Calculated properties

reactant complex of the gas-phase oxidative addition Ru(cod)(CO)2 + CH3OH → RuH(CH3O)(cod)(CO)2, singlet; cod: 1,5-cyclooctadiene; PBE0-D3(BJ)//ωB97X-D3(BJ) (remark: not checked against measurements); relative enthalpy ΔH at 298 K (isolated reactants taken as zero): -33.2 kJ/mol
first transition state for hydrolysis of the Si-Ge bond of the SiGe cluster model SiF3-Ge(GeH3)3 in aqueous solution, 3 further explicit waters, in pure water, associative path; at this point: Si-O forms and H transfer; ωB97M-V/SMD//B3LYP-D4; Wiberg bond order between the central Si and the leaving Ge: 0.88; intrinsic atomic orbital (IAO) charge on the Si center: 1.72 e; net atomic charge of the leaving Ge from IAO population analysis: -0.22 e; WBI of the forming Si–O bond: 0.25